Q: What does r2SCAN on r2SCAN+rVV10 geometries give for a C atom (bonded to 3 H and Si; C-Si 1.84 Å) of intact adsorbed SiMe2(NMe2)2 on dried amorphous SiO2, with strained, exposed Si and 1.4 free OH per nm² (coverage 0.69 per nm²) (remark: one small patch, and a learned potential made the glass; the surface is metastable, as it has a lower form)?
A: The Bader charge of C (ground state) is -0.82 e, the Bader charge of C (with the core hole, counting its charge) is -1.46 e and the adsorbate's gain of Bader electrons with the core hole (which overstates the charge transfer) is 0.07.

Q: What does r2SCAN on r2SCAN+rVV10 geometries give for a C atom (in C5H7O; bonded to 3 H and C; one of 2 alike) of reacted acetylacetone (enol) (split into C5H7O (on Si) and OH (on Si)) on Si(100)-p(2×2) (clean, buckled dimers) (coverage 0.85 per nm²) (remark: other products may be lower; less sure, as electrons probably drifted into a level that the hole pulls down)?
A: The Bader charge of C (with the core hole, counting its charge) is -1.15 e and the adsorbate's gain of Bader electrons with the core hole (which overstates the charge transfer) is 0.39.